DFT-r2SCAN run on YNiHgSi2 [I-4m2, no. 119] finished: E_f = -0.4 eV per atom
DFT-HSE06 run on HfPtPdCu [I-4m2, no. 119], biaxial ε∥ = +0.8%, (001) plane finished: lowest zone-centre optic mode frequency (negative when imaginary) = 122.6 1/cm
DFT-PBEsol run on MgScSe2 [P4/mmm, no. 123] finished: lowest zone-centre optic mode frequency (negative when imaginary) = 76.82 1/cm
DFT-r2SCAN run on AgCaAlTe3 [P1, no. 1] finished: volume = 32 Å^3/atom
DFT-HSE06 run on LaSnSbO6 [P312, no. 149] finished: E_f = -2.2 eV per atom
PET-MAD-S 1.6 (machine-learned potential) run on ordered In0.5Ga0.5Sb0.75As0.25 [C2, no. 5] finished: E_f = -0.3 eV per atom
MS1 run on HfNb2N [P4/nmm, no. 129] finished: density of states N(E) averaged over approximately EF ± 0.2 eV = 0.742 states/eV per atom
DFT-PBEsol run on Ti2PtPdGa2 [P-6m2, no. 187], at 12 gigapascals finished: density of states N(E) averaged over approximately EF ± 0.2 eV = 0.571 states/eV per atom
DFT-HSE06 run on SrGeNb2O8 [C2/m], -3% biaxial strain in the (001) plane, other dimensions held finished: calculated E_gap = 5.6 eV
DFT-r2SCAN run on iridium monoboride (IrB) [P4/nmm, no. 129] finished: phonon-limited in-plane resistivity ρab at 300 K = 11.92 uOhm cm, phonon-limited electrical resistivity ρc at 300 K = 35.49 uOhm cm, electron-phonon coupling strength λ = 0.364, electronic MFP λe (T = 300 K) = 8.204 nm
DFT-r2SCAN run on Pt2Cu3 [R-3m], -1.2% biaxial strain in the (0001) plane finished: lattice parameter a = 2.660 Å, cell parameter along the c axis = 32.02 Å, volumetric mass density = 14.74 g/cm3, mean nearest-neighbor separation = 2.592 Å, shortest bond length from Pt to its first coordination sphere = 2.659 Å, largest Pt–ligand distance in the first coordination shell = 2.672 Å
DFT-PBEsol run on Ge2BO3Br [P321] finished: calculated Eg^dir = 3.195 eV